Computed values

When the reaction O(surface) + 2 HF(g) → 2 F(surface) + H2O(g) on rearranged model of F-containing a-HfO2 with O replaced at an areal density of 5.0 nm⁻² by 2 F per O (simulation cell with a 1.20 nm² cross-section parallel to the surface) is calculated with r²SCAN+rVV10 (remark: not checked against measurements; a rebuilt layer, which a real surface needn't reach; one patch of a glass that a learned potential made), the average reaction energy from zero to this coverage is -1.58 eV and the average ΔE of reaction over the coverage range from 3.3 per nm² to the present coverage is -1.35 eV.